Simulation summary

| Crystal | Space group | System | Method | Result |
|---|---|---|---|---|
| SrCa$_{11}$ | P4/mmm, #123 | - | r2SCAN | average QTAIM charge of Sr 0.88 e; average QTAIM charge of Ca -0.08 e |
| K$_3$CaNp$_2$O$_9$ | P3m1, #156 | - | r2SCAN+U | per-atom electron population of the occupied O(2p) states 4.7; band center ε_2p − E$_{VBM}$ of occupied O states -1.89 eV |
| ZrPd$_2$Au | I4/mmm, #139 | - | r2SCAN | shortest Pd–Au distance 2.87 Å; shortest Zr–Pd distance 2.87 Å |
| Ba$_3$Pd$_4$Zn$_7$ | C2/m, #12 | - | r2SCAN | average QTAIM charge of Ba 1.21 e; average QTAIM charge of Pd -0.89 e; average QTAIM charge of Zn -0.01 e |
| KYSnSe4 | P21 | - | r2SCAN+rVV10 | per-atom electron population of the occupied Se(4p) states 4.7; band center ε_4p − E$_{VBM}$ of occupied Se states -1.74 eV |
| CaLa$_3$Co | Pm-3m, #221 | - | r2SCAN | Ca 3d PDOS at E$_F$ (states/eV/Ca atom) 0.49; La 5d PDOS at E$_F$ (states/eV/La atom) 1.39; La 4f PDOS at E$_F$ (states/eV/La atom) 0.13; Co 3d PDOS at E$_F$ (states/eV/Co atom) 0.27 |
| SnIrTe4 | C2/m | - | r2SCAN+rVV10 | D(E$_F$) 0.42 per eV per atom |
| Mg2PtZn | Cmcm | - | r2SCAN | imaginary part of the interband dielectric function at 3 eV 8.1; imaginary part of the interband dielectric function at 5 eV 4.7 |
| LuCuIn | P-62m, #189 | - | r2SCAN | bulk elastic modulus 90 GPa |
| Mn$_2$Pd$_9$Te | P4/mmm, #123 | - | r2SCAN | total magnetic moment per atom 0.86 μB per atom |
| InHfF5 | P21/c | - | r2SCAN shifted to the HSE06 gap | direct absorption onset at α = 1 μm⁻¹ 4.16 eV; calculated excess of the optical onset over the energy gap 0.06 eV; direct absorption onset at α = 10 μm⁻¹ 4.18 eV; coefficient of direct absorption for 589 nm light 0.00 per μm; ideal solar cell efficiency for a 0.5 μm thick absorber with direct absorption only 0.0 % |
| CaSc2Se4 | Fd-3m | - | r2SCAN+rVV10 | ΔH$_f$ -1.97 eV atom⁻¹ |
| Y$_4$Sc$_3$ | R-3, #148 | - | r2SCAN | ΔH$_f$ 0.11 eV atom⁻¹ |
| AgTe$_2$ | P6$_3$/mmc, #194 | - | r2SCAN+rVV10 | imaginary part of the interband dielectric function at 3 eV 8.2; imaginary part of the interband dielectric function at 5 eV 6.1 |
| CsEuMgSe3 | Cmcm | - | r2SCAN+rVV10 | average QTAIM charge of Cs 0.81 e; average QTAIM charge of Eu 1.67 e; average QTAIM charge of Mg 1.63 e; average QTAIM charge of Se -1.37 e |
| Cr$_5$Os | P4/mmm, #123 | 189Os Mössbauer spectrum | r2SCAN | osmium isomer shift δ$_{IS}$ (rel. to Ir-189 source) -0.84 mm/s |